First-principles data

r2SCAN run on Pb2SeS [P-4m2, tetragonal], constrained to the Hg2SeS lattice finished: average nearest-neighbor distance = 2.597 Å, average distance from the Pb site to its 4 nearest neighbors = 2.628 Å
PBEsol+DMFT run on TaVGe [Imma, orthorhombic] finished: calculated band gap = 0.00 eV
rev-vdW-DF2 run on SnGeSSe [P2_1/m, monoclinic] finished: atomic volume = 24.2 Å^3/atom
PBEsol run on NaLiZnTe2 [I-4m2] finished: minimum optical phonon frequency ω_min at the Γ point (imaginary modes negative) = 40.46 cm⁻¹
PBEsol+SOC run on UFe4Si4 [I4/m, tetragonal], biaxial ε∥ = +1.2%, (001) plane (remark: not the ground state) finished: DOS within ~0.2 eV of EF = 1.269 states/eV per atom, max. atomic spin moment ms = 1.279 μ_B, largest single-atom μ_orb (magnitude) = 1.244 μ_B
PBEsol run on RbYO2 [P63/mmc], at 10 GPa finished: incompressibility = 131 GPa
r2SCAN run on Ag2CdSiSe4 [Pmn2_1, orthorhombic] finished: CBM effective mass = 0.13 m₀
r2SCAN run on ScTaCoSi2 [C2/m, monoclinic] finished: cell parameter a = 9.501 Å, lattice constant b = 3.877 Å, c lattice constant = 9.106 Å, calculated density = 7.704 g/cm^3, average nearest-neighbor distance = 2.402 Å, β (conventional cell) = 118.8 deg
PBEsol run on FeAg2CuO4 [P2/m, monoclinic] finished: DOS within ~0.2 eV of EF = 0.488 states/eV per atom, spin polarization ratio near the Fermi energy = -52.58 %, max. atomic spin moment ms = 1.471 μ_B
WC run on NbW3Se8 [Imm2] (remark: doubtful: it includes the strain energy of another functional's geometry) finished: formation energy = -0.61 eV atom⁻¹
rSCAN run on InPS3 [Immm] finished: absorption edge at α = 10 μm⁻¹ = 2.914 eV, reflectance at 589 nm = 25.75 %, refractive index n (λ = 589 nm) = 3.055, Im(ñ) at 589 nm = 0.124, refractive index n (λ = 193 nm) = 1.757, Im(ñ) at 193 nm = 1.661
M06-SX run on Cs2ZnCdAs2 [P-4m2, tetragonal] finished: calculated minimum direct band gap = 0.641 eV
mBEEF run on Pt3Ni4 [C2/m, monoclinic] (remark: doubtful: it includes the strain energy of another functional's geometry) finished: formation energy = -0.13 eV atom⁻¹
PBEsol run on HfTi3CN2 [P1, triclinic], uniaxial strain ∥ [100]: -0.8% finished: DOS within ~0.4 eV of EF = 0.344 states/eV per atom, E_strained − E_unstrained = 0.746 meV per atom, uniaxial stress σ (positive in tension) = -2.652 GPa
PBEsol run on BaAg2InSe4 [I-42m, tetragonal] finished: atomic volume = 26.3 Å^3/atom
r2SCAN run on Fe9Al2In [P-3m1, trigonal] finished: C44 = 37.65 GPa, max. atomic spin moment ms = 2.647 μ_B